At the r²SCAN level, O-site F next to Si-site Ge (F(O)–Ge(Si)) in α-quartz silica in P3₂21, trigonal (q = -1) shows a Bader charge of O (one atom 4.1 Å from the defect's centre) of -1.63 e and a Bader charge of Si (one atom 4.1 Å from the defect's centre) of 3.25 e. At the r2SCAN on HSE06 geometries level, Ga-site Mn (Mn(Ga)) in IGZO (InGaZnO₄) in P2/m, monoclinic (Ga and Zn ordered in rows, charge +1, spin 3/2, about Cs symmetry, nucleus: Ga with 5 O at 1.86 to 2.17 Å, 3.36 Å from the atom with the most spin, mean of 2 alike) (remark: the isotropic part lacks core polarization; in a test radical the isotropic part was over 25% off the all-electron value) shows an isotropic ⁶⁹Ga hyperfine coupling a of 27.8 MHz and an axial ⁶⁹Ga hyperfine coupling b (A∥ = a + 2b) of 1.42 MHz.